Simulation summary

According to RPBE + transition-state theory with r²SCAN vibrations, the Si vacancy on the Si-terminated (001) surface of MnP-type PdSi (ideal surface with the energetically preferred termination) (remark: the same calculation in r2SCAN missed its lab check on pure metals' adatoms; its lowest form is 2 × Si vacancy plus Si adatom; a lower path may exist; a lower form of the defect may exist; may depend on the cell's size; may not be converged with the cell's size; this ideal face wouldn't be stable in equilibrium) has a log₁₀(D_⊥ / cm² s⁻¹) of the defect at 300 °C, perpendicular to [010] of -11.2.
At the PBEsol + transition-state theory with r²SCAN vibrations level, an iridium monovacancy in Al₃Ir (P6₃/mmc) (remark: the same calculation in r2SCAN missed its lab check on diffusion in compounds; a lower path may exist; may depend on the cell's size; may not be converged with the cell's size; the crystal distorts easily, so it may depend on the cell) shows a log10(D_defect,c / cm² s⁻¹) at 300 °C of -26.2.
At the PBEsol + transition-state theory with r²SCAN vibrations level, W–Si vacancy pair in WSi₂ (I4/mmm) (remark: the same calculation in r2SCAN missed its lab check on diffusion in compounds; a lower path may exist) shows a log₁₀(D_d / cm² s⁻¹) of the defect itself at 300 °C, perpendicular to the c axis of -35.1.
According to r²SCAN + transition-state theory with r²SCAN vibrations, the Ti atom adsorbed on Si-terminated C54-TiSi₂(011) (top atoms shifted to the lowest form found in the cut's own cell, with a the shortest axis and c the longest) (remark: this method missed its lab check on pure metals' adatoms; its lowest form is Si vacancy plus Si adatom plus Ti adatom; a lower path may exist; a lower form of the defect may exist; uses lower magnetic states in which it wasn't relaxed; this form of the face wouldn't be stable in equilibrium) has a log₁₀(D_⊥ / cm² s⁻¹) of the defect at 300 °C, perpendicular to [-100] of -14.7.